Calculated properties

1. SiO2/Si(001), Si atom (bonded to 3 O at 1.62 to 1.64 Å and 1 Si at 2.48 Å; 1.2 Å from the defect's centre; 2.9 Å into the amorphous SiO2 from the interface) at an O vacancy (charge 0; 3.9 Å into the amorphous SiO2 from the interface) in a stack: HSE06 ΔSCF (remark: atoms' shifts narrowly missed their lab check; one small model of the interface; the frozen core made Si's shifts 12% too large in test molecules) core-level Si 2p binding-energy shift (relative to the same atom without the defect) -0.44 eV